Simulation summary

According to DFT (PBE), a N-for-C substitution (site 4 of 5) in trigonal ordered Sn₀.₂Si₀.₈C (P3m1) (sublattice concentration 1/15) has an energy of substitution of 0.09 eV.

According to PET-OMAD-S (machine-learned potential), a Ge-for-Si substitution in tetragonal Rh₂LiSi₂ (P4/mbm) (sublattice concentration 1/12) has an energy of substitution of 0.65 eV.

At the DFT (PBEsol) level, a C-for-N substitution in GaN (gallium(III) nitride) (sublattice concentration 1/18) (remark: doubtful: it includes the strain energy of another functional's geometry) shows an energy of substitution of 4.13 eV.

At the DFT (LDA) level, a Sb-for-Te substitution (site 2 of 3) in monoclinic PtTiSTe₃ (Pm) (sublattice concentration 1/12) (remark: doubtful: it includes the strain energy of another functional's geometry) shows an energy of substitution of 0.27 eV.

At the MACE-MPA-0 (machine-learned potential) level, a S-for-N substitution (next to 1 Ge and 2 Si) in tetragonal ordered Ge₀.₅Si₂.₅N₄ (I4̄) (sublattice concentration 1/16) shows an energy of substitution of 3.01 eV.

At the DFT (PBEsol) level, Zn substituting for Pt (next to 5 Ge, 4 Ni and 1 Si) in Pt2Ni2SiGe3 (Pm) (1 in 8) shows an energy of substitution of 1.83 eV.

According to DFT (PBE), S substituting for N in Ca2NCl (P-3m1) (1 in 9) has an energy of substitution of -0.62 eV.

According to DFT (PBEsol), Li on a lattice site in Pt (platinum) (sublattice concentration 1/27) has an energy of substitution of -1.67 eV.

According to PET-OMat-S (machine-learned potential), B on a lattice site (site 1 of 2) in graphite (carbon) (P6₃/mmc) (sublattice concentration 1/36) (remark: doubtful: it includes the strain energy of another functional's geometry) has an energy of substitution of 0.87 eV.

At the MACE-MPA-0 (machine-learned potential) level, an As-for-Si substitution in orthorhombic Ta₂Si (ditantalum silicide) (Ibam) (-1% (100) epitaxial strain, dopant fraction 1/8) shows an energy of substitution of 0.96 eV.

At the MACE-MPA-0 (machine-learned potential) level, a Ba-for-La substitution in rhombohedral LaN₃O₆ (R3m) (sublattice concentration 1/5) (remark: doubtful: it relaxed to a cell whose proportions differ from the given one's by over 8%) shows an energy of substitution of 1.33 eV.

According to DFT (r2SCAN), Nb substituting for Hf (site 1 of 3) in Hf3P2 (Pnma) (1 in 24) (remark: doubtful: it includes the strain energy of another functional's geometry) has an energy of substitution of 0.66 eV.